DFT results

slab model of the orthorhombic Pca21 Hf0.5Zr0.5O2 (101) surface (free-standing, 6 cation layers), c-axis polarization, alternating hafnium and zirconium planes, uptake of 3 H2O per face, negative face gaining 1 H⁺ from the positive face, both per 37 Å² cell | r2SCAN+rVV10 (remark: not checked against measurements) | mean metal–H2O distance for H2O bonded to 1 metal atom at the negative polar face 2.35 Å | mean Bader charge on H2O bonded to 1 cation at the negative polar face 0.00 e
a free-standing (0001) film of 4 cation layers cut from hexagonal (P-3m1) La2O3, indexed on a 3.9 × 3.9 × 6.1 Å cell, 2×2 cell, with 5 H2O taken up on each face per 53 Å² cell | r2SCAN+rVV10 (remark: not checked against measurements; the film left that phase as it relaxed, and what it became depends on the search; the phase may yet survive in DFT) | average M–H2O bond length for surface H2O coordinated to 1 cation 2.72 Å | mean Bader charge of surface μ_1-H2O -0.06 e
slab model of the orthorhombic Pca21 ZrO2 (100) surface (free-standing, 8 cation layers), P ∥ c, 2 H2O(ads) per face, 26 Å² cell | r2SCAN+rVV10 (remark: not checked against measurements) | average M–H2O bond length for surface H2O coordinated to 1 cation 2.35 Å | mean Bader charge of surface μ_1-H2O 0.01 e
freestanding (11-20)-oriented film of wurtzite ZnO (P63mc, 10 cation layers thick), 2 H2O adsorbed on each surface per 29 Å² cell | r2SCAN+rVV10 (remark: not checked against measurements; sensitive to the arrangement of H) | mean bond distance of H2O attached to 1 cation on the side with the lower vacuum level 2.02 Å | average Bader charge of H2O bonded to 1 cation on the surface with the lower vacuum level 0.01 e